Simulation summary

1. Mo2HfTaC2N2 [C2/m]: DFT (PBEsol) formation energy -0.66 eV/atom
2. V5Al [Cmmm]: MACE-MPA-0 (machine-learned potential) formation energy -0.09 eV/atom
3. Cd2HgZn5S8 [Cm]: r2SCAN meta-GGA formation energy -0.83 eV/atom
4. MgPt4Ni4 [I4/mmm]: HSE06 hybrid DFT (remark: doubtful) formation energy -0.39 eV/atom
5. Ti6Co7Al16 [Fm-3m]: AM05 (remark: doubtful: it includes the strain energy of another functional's geometry) formation energy -0.50 eV/atom
6. Al2SiSe [I-42d]: r2SCAN+D3(BJ) (remark: doubtful: it includes the strain energy of another functional's geometry) formation energy -0.34 eV/atom
7. Co5Pd [P4/mmm]: MS-B86bl (remark: doubtful: it includes the strain energy of another functional's geometry) formation energy 0.00 eV/atom
8. Ba2CaBiO6 [R-3]: HSE06 hybrid DFT (remark: doubtful: it includes the strain energy of another functional's geometry) formation energy -1.96 eV/atom
9. K4Au4SeS7 [Imm2]: DFT (PBEsol) formation energy -0.59 eV/atom
10. BiSb3Te6 [Pm]: PET-OMat-S+D3(BJ) (machine-learned potential) formation energy -0.15 eV/atom
11. Na2LiCa6N3Te3 [C2/m]: DFT (PBEsol) (remark: doubtful: it relaxed to a cell whose proportions differ from the given one's by over 8%) formation energy -1.07 eV/atom
12. YScTaNbO8 [P2]: SCAN (remark: doubtful: it includes the strain energy of another functional's geometry) formation energy -3.51 eV/atom